- cyclo[CH(O)CH2CHCHCHCH](ads) on Mo(110): RPBE//rev-vdW-DF2 (remark: the same calculation in rev-vdW-DF2 missed its lab check) formation energy E_f with respect to gaseous H2O, CH4 and H2 6.35 eV
- N-for-O substitution in amorphous In-Zn oxide with 2 In to every 1 Zn, fourfold O site in the pristine host with Zn at 2.09 Å and In at 2.15, 2.17 and 2.21 Å, EF = EC, ½N2 and ½O2 as references: DD-PBE0 (remark: a learned potential made the glass; not checked against measurements, and a related check on crystals missed; one site in one model) formation energy of the defect in the +1 charge state 4.98 eV, formation energy of the defect in the -1 charge state 4.01 eV
- CHC adsorbed on Al/Sc-terminated Al3Sc(111) precovered with 13.8 Al per nm², 1.16 nm² cell: r²SCAN+rVV10//rev-vdW-DF2 (remark: the same calculation in rev-vdW-DF2 missed its lab check on clean surfaces) formation energy with CH4(g) and H2(g) as reference states 3.10 eV, adsorption energy relative to that on the clean surface (positive = destabilized) -0.04 eV
- V_O-2H complex in a-InGaZnO4, site average, EF at the conduction-band edge, referenced to ½O2 and ½H2: HSE06 (remark: a learned potential made the glass; not checked against measurements) formation energy of the defect in the +2 charge state 2.67 eV
- CNH2(ads) on nitrogen-terminated ε-TaN(10-11): optB88-vdW//rev-vdW-DF2 (remark: the same calculation in rev-vdW-DF2 missed its lab check) formation energy E_f with respect to gaseous CH4, NH3 and H2 0.39 eV
- Ru(10-15) with adsorbed CH2C(C)CO: r²SCAN+rVV10//rev-vdW-DF2 (remark: the same calculation in rev-vdW-DF2 missed its lab check) formation energy E_f with respect to gaseous CH4, H2O and H2 3.99 eV
- atomic hydrogen adsorbed on rhodium (111) with CO preadsorbed at 4.0 per nm², periodic surface cell of 1.01 square nanometres: r²SCAN+rVV10//rev-vdW-DF2 (remark: the same calculation in rev-vdW-DF2 missed its lab check on clean surfaces; the slab's lower magnetic state isn't used) formation energy referenced to gas-phase H2 -0.62 eV, adsorption energy relative to that on the clean surface (positive = destabilized) 0.02 eV
- chlorine incorporated in place of oxygen in an amorphous oxide of In, Ga and Zn in the atomic ratio 2:1:2, on a fourfold O site with Zn (2.03, 2.08 Å) and In (2.11, 2.25 Å) neighbors in the pristine host, Fermi energy at the conduction band edge, with respect to ½Cl2 and ½O2: r2SCAN (remark: a learned potential made the glass; not checked against measurements; one site in one model; includes a lasting rearrangement of the glass) formation energy of the defect in the +1 charge state 0.10 eV
- Ta(C2H5)F4 adsorbate on Al3Ta(110), Al-terminated: r²SCAN+rVV10//rev-vdW-DF2 (remark: the same calculation in rev-vdW-DF2 missed its lab check; some starts fell apart, so it may be short-lived) ΔE_form (ref. Ta(s), CH4(g), HF(g), H2(g)) -5.38 eV
- cyclo[CH(O)CHCH2CH2CHCH](ads) on Ir(111): optB88-vdW//rev-vdW-DF2 (remark: the same calculation in rev-vdW-DF2 missed its lab check) formation energy E_f with respect to gaseous H2O, CH4 and H2 5.04 eV
- cyclo-CCHCHCHCH adsorbed on the Al/Co-terminated CoAl(110) surface: RPBE//rev-vdW-DF2 (remark: the same calculation in rev-vdW-DF2 missed its lab check) formation energy with CH4(g) and H2(g) as reference states 7.21 eV
- W(110) with adsorbed W(CO)5: rev-vdW-DF2 (remark: this method missed its lab check) ΔE_form (ref. W(s), CH4(g), H2O(g), H2(g)) 4.63 eV
- OH adsorbate on TaSi2(10-12), Si-terminated: RPBE//rev-vdW-DF2 (remark: the same calculation in rev-vdW-DF2 missed its lab check) formation energy with H2O(g) and H2(g) as reference states -0.68 eV
- N-for-O substitution in amorphous In-Ga oxide with 1 In to every 2 Ga, site: O, original neighbors: Ga 1.90 Å, Ga 1.90 Å, Ga 1.97 Å, In 2.54 Å, Fermi level: CBM, reference states: ½N2 and ½O2: DD-PBE0 (remark: a learned potential made the glass; not checked against measurements, and a related check on crystals missed; a single hole may be bound too weakly; one site in one model) formation energy of the defect in the 0 charge state 4.83 eV